{"compound": "monoclinic Rb4AuInSn3", "space_group": "Cc, No. 9", "method": "HSE06", "computed least direct gap [eV]": 0.84, "computed band gap with spin-orbit coupling [eV]": 0.83}
{"compound": "rhombohedral Cs4MnCl6", "space_group": "R-3c, No. 167", "method": "r²SCAN+U+rVV10", "shear modulus [GPa]": 10, "Young's modulus [GPa]": 25}
{"compound": "tetragonal Cs4TlCl6", "space_group": "P4/mnc, No. 128", "method": "r²SCAN+rVV10", "density [g/cm³]": 4.05, "energy above competing phases [meV/atom]": 70, "cohesive energy [eV/atom]": 3.17}
{"compound": "hexagonal Re3FeIr2", "space_group": "P-6m2, No. 187", "method": "r2SCAN", "volume [Å³ per atom]": 14.0}
{"compound": "Y2TiAl", "space_group": "P3", "method": "r2SCAN", "energy of formation [eV per atom]": -0.14}
{"compound": "Ba6AuScHf2Ti2O18", "space_group": "Immm", "method": "r2SCAN", "bulk modulus [GPa]": 158}
{"compound": "spinel CuCo2S4", "method": "r2SCAN", "shear modulus [GPa]": 47, "Young's modulus [GPa]": 126}
{"compound": "Mn2CrTeS2", "space_group": "Ibam", "method": "r2SCAN", "net moment [μB per atom]": 0.00}
{"compound": "monoclinic TiVAs2", "space_group": "P21/m, No. 11", "method": "PBEsol", "energy of formation [eV per atom]": -0.72}
{"compound": "BeAl2Sn2N4", "space_group": "R-3m", "method": "r²SCAN+rVV10", "density [g/cm³]": 4.60, "energy above competing phases [meV/atom]": 279, "cohesive energy [eV/atom]": 4.87}
{"compound": "trigonal Hg4Po3Te", "space_group": "P3121, No. 152", "method": "r²SCAN+rVV10", "volume [Å³ per atom]": 32.4}
{"compound": "Er2Ga3N5", "space_group": "Pca21", "system": "no spin", "method": "r2SCAN", "density [g/cm³]": 7.87}